Simulation summary

(100)-oriented Ba4SbTe2Cl surface (space group I4/mmm), 13.7 Å thick film; HSE06 hybrid DFT; theoretical smallest direct gap 1.306 eV
Pt3Ti2Se10 (space group C2/m); HSE06+D3(BJ); theoretical smallest direct gap 0.551 eV
(010)-oriented PbCsAs surface (space group R3m), 6.5 Å thick film; HSE06 hybrid DFT; theoretical smallest direct gap 0.903 eV
Sn2Ge2S3Se5 (space group Pm), nanosheet, 2L; rVV10 (remark: doubtful: the gap is so narrow that the bands may be crossed or inverted); theoretical smallest direct gap 0.151 eV